First-principles data

1. NiGe (Pmmn): PBEsol lowest optical phonon at the zone centre (negative if imaginary) 98.98 cm⁻¹, electron-phonon coupling constant λ 0.226, electrons' mean free path at 300 K 11.76 nm